polar Pca2₁ phase of HfO2 with 3.12 cat.% Y and F on 1.56% of anion sites, unstressed, one Hf31YO63F SQS, uniform polarization inversion, polar → tetragonal → reversed polar by HSE06 on r2SCAN+rVV10 geometries → calculated electronic band gap (at the transition state) 6.4 eV
zinc blende GaN doped with 25% Y on the cation sites, fully relaxed, single Ga36Y12N48 SQS by DFT-PBEsol (remark: not checked against measurements) → a 4.677 Å
amorphous Ga-Zn-O with Ga:Zn = 1:5, interstitial H (charge 0; as H on metal; nearest metals Zn at 1.7 Å, Zn at 1.7 Å, Zn at 2.4 Å, Ga at 3.0 Å and Ga at 3.3 Å) by HSE06 on r2SCAN geometries (remark: not checked against measurements; a learned potential made the glass; this form is never the stable one in HSE06) → standard deviation of the full EPR spectrum due to In, Ga and H hyperfine splittings 12.4 mT, overall ESR hyperfine broadening from In, Ga and H nuclei (standard deviation σ, single dominant nucleus excluded) 1.3 mT, spin PR (fraction of the ~150-atom supercell) 0.052
(110) surface of molybdenum with a 2×1 superstructure of oxygen in threefold hollows at half-monolayer coverage, C atom (in C2H6N; bonded to 3 H and N; one of 2 alike) of reacted ZrCp(NMe2)3 (split into C9H17N2Zr (on Mo and O) and C2H6N (on Mo)), at a coverage of 0.89/nm² by RPBE ΔSCF on r2SCAN+rVV10 geometries (remark: its lab check passed, but had no case like this; other products may be lower) → C 1s core-level binding energy (CLBE, Fermi-level reference, aligned to one measured peak) 285.28 eV
HfO2 (polar orthorhombic Pca2₁) doped with Gd on 6.25% of the cation sublattice and charge-balanced by vacancies on 1.56% of O sites, (111) thin film under +3% epitaxial strain, equal biaxial, one Hf30Gd2O63 SQS supercell, single-domain, Cartesian 1 along the longest lattice vector of the polar cell, 3 along +P with fluorite as the zero of polarization by DFT-PBEsol (remark: not checked against measurements; functionals disagree widely) → piezoelectric modulus e33 -2.17 C/m²
substitutional nitrogen impurity (N_O) in an amorphous oxide of In and Zn in the atomic ratio 1:5, at an O position whose bonds measured 2.00 and 2.11 Å to Zn and 2.15 and 2.21 Å to In before the defect was created by DFT-r2SCAN (remark: a learned potential made the glass; not checked against measurements, and a related check on crystals missed; the RPA puts such levels lower in energy; one site in one model) → Ec − ε(+1/-1) 0.21 eV
Rh(C2H4)2(acac) adsorbed on the Rh(111) surface, acac: acetylacetonate by detailed balance with unit sticking on optB88-vdW//rev-vdW-DF2 (remark: the same calculation in rev-vdW-DF2 missed its lab check on binding energies) → base-10 logarithm of the desorption rate constant in s⁻¹ at 200 °C -6.4, base-10 logarithm of the desorption rate constant in s⁻¹ at 300 °C -1.8, base-10 logarithm of the desorption rate constant in s⁻¹ at 400 °C 1.4
single gas-phase pair of neutral N and V atoms, lowest state found, impact parameter b = 0, vs. Ecm by scalar-relativistic Hartree-Fock (remark: not checked against measurements) → distance of closest approach r0 at E = 3000 eV 0.2144 Å